First-principles data

a mean-field microkinetic model on RPBE//rev-vdW-DF2 (worse than guessing on published processes) predicts that thermal ALD of Al3Ti on Al-terminated Al3Ti(110) using Ti(N(CH3)2)4 followed by Al(CH3)2Cl and then H2 (doses: 10 Pa for 2 s then 100 Pa for 10 s then 100 Pa for 10 s, with 5 s purges) (remark: this model missed its lab check; the model has no sink for the precursor's carbon, so any that stays limits growth; saturation is unsure, as dense layers rebuild the surface; no growth of Al3Ti, with solid TiC favoured; that may be false, as this functional puts deposition too far uphill) has a net Al deposition per ALD cycle at 200 °C of -0.40 atoms/nm² and a net Ti deposition per ALD cycle at 200 °C of -0.13 atoms/nm².

a mean-field microkinetic model on r2SCAN+rVV10//rev-vdW-DF2 (worse than guessing on published processes) gives thermal ALD of CoAl on Al/Co-terminated CoAl(110) from Co(iPr-amd)2, then Al(CH3)3, then H2 (doses: 10 Pa for 2 s then 100 Pa for 10 s then 100 Pa for 10 s, with 5 s purges, iPr-amd: N,N'-diisopropylacetamidinate) (remark: this model missed its lab check; the precursor already loosens a ligand as it lands; the model has no sink for the precursor's carbon, so any that stays limits growth; the precursor may be bound too weakly, as this method favours another spin; the slab's lower magnetic state isn't used; no growth of CoAl; that may be false, as this functional puts deposition too far uphill; not yet steady) a net Al deposition per ALD cycle at 200 °C of 0.38 atoms/nm² and a net Co deposition per ALD cycle at 200 °C of 0.00 atoms/nm².